Crystal  Case  Method  Remark  Areal density of contacts from the film's Al to the electrode's Ta [per nm²]  Shortest length of contacts from the film's Al to the electrode's Ta [Å]  Mean length of contacts from the film's Al to the electrode's Ta [Å]  Areal density of contacts from the film's Sc to the electrode's Ta [per nm²]  Shortest length of contacts from the film's Sc to the electrode's Ta [Å]  Mean length of contacts from the film's Sc to the electrode's Ta [Å]
shorted thin-film capacitor of wurtzite-structured Al$_{0.75}$Sc$_{0.25}$N(0001) with N-terminated TaN(111) as top and bottom electrodes  rock-salt TaN strained to fit a film 8 cation layers thick, ordered alloy with the less common cation in zigzag chains, sharp interfaces, single domain, polarized toward the interface in question  r2SCAN+rVV10  not checked against measurements; an electrode reconstructed  8.4  3.38  3.41  8.4  3.48  3.60